{"formula": "rutile GeO2", "sg": "P42/mnm", "case": "+2.4% uniaxial strain along [110]", "xc": "r2SCAN meta-GGA", "lattice parameter along the a axis [Å]": 4.474, "cell parameter along the c axis [Å]": 2.856, "volumetric mass density [g/cm³]": 6.080, "mean nearest-neighbor separation [Å]": 1.879, "min. Ge–1NN distance [Å]": 1.872, "maximum first-shell bond length around germanium [Å]": 1.963, "observed": "unstrained GeO2 (rutile, P42/mnm): density 6.28 g/cm³ (298 K); unstrained GeO2 (tetragonal, P42/mnm): a = 4.4, c = 2.9 Å"}
{"formula": "orthorhombic CsRb2MgBr5", "sg": "Immm", "case": "(100) plane strained biaxially by +1.5%", "xc": "r2SCAN meta-GGA", "lattice parameter along the a axis [Å]": 5.241, "b [Å]": 8.061, "cell parameter along the c axis [Å]": 16.26, "volumetric mass density [g/cm³]": 3.518, "mean nearest-neighbor separation [Å]": 2.989, "min. Cs–1NN distance [Å]": 3.897}
{"formula": "tetragonal MoMnFeAl", "sg": "P4mm", "xc": "r2SCAN meta-GGA", "lattice parameter along the a axis [Å]": 2.933, "cell parameter along the c axis [Å]": 5.777, "volumetric mass density [g/cm³]": 7.808, "mean nearest-neighbor separation [Å]": 2.503}
{"formula": "Rb2K2BeAsP", "sg": "R3m", "xc": "r2SCAN meta-GGA", "lattice parameter along the a axis [Å]": 5.696, "cell parameter along the c axis [Å]": 26.51, "volumetric mass density [g/cm³]": 2.435, "mean nearest-neighbor separation [Å]": 2.837, "min. P–1NN distance [Å]": 1.980, "maximum first-shell bond length around phosphorus [Å]": 1.980}
{"formula": "BaSr3SiGe3", "sg": "Pmm2", "xc": "r2SCAN meta-GGA", "lattice parameter along the a axis [Å]": 4.178, "b [Å]": 4.882, "cell parameter along the c axis [Å]": 11.62, "volumetric mass density [g/cm³]": 4.527, "mean nearest-neighbor separation [Å]": 2.959}
{"formula": "monoclinic KTl2TaO4", "sg": "Cm", "xc": "HSE06 hybrid DFT", "lattice parameter along the a axis [Å]": 10.64, "b [Å]": 6.489, "cell parameter along the c axis [Å]": 6.002, "volumetric mass density [g/cm³]": 6.483, "mean nearest-neighbor separation [Å]": 2.109, "β (conventional cell) [deg]": 121.1}
{"formula": "tetragonal MnAu2", "sg": "I4/mmm", "xc": "r2SCAN meta-GGA", "lattice parameter along the a axis [Å]": 3.381, "cell parameter along the c axis [Å]": 8.785, "volumetric mass density [g/cm³]": 14.84, "mean nearest-neighbor separation [Å]": 2.774, "average distance from Mn to its 10 nearest neighbors [Å]": 2.816, "observed": "a = 3.363 Å (body-centred tetragonal, powder, Debye-Scherrer X-ray diffraction), density 15.33 g/cm³ (body-centred tetragonal, powder, Debye-Scherrer X-ray diffraction)"}
{"formula": "hexagonal TiAs", "sg": "P6_3/mmc", "case": "pressure: 5 GPa", "xc": "r2SCAN meta-GGA", "lattice parameter along the a axis [Å]": 3.593, "cell parameter along the c axis [Å]": 11.92, "volumetric mass density [g/cm³]": 6.123, "mean nearest-neighbor separation [Å]": 2.529, "min. Ti–1NN distance [Å]": 2.503, "maximum first-shell bond length around titanium [Å]": 2.607, "observed": "TiAs (B_i, P63/mmc) at ambient pressure: a = 3.64, c = 12.05 Å"}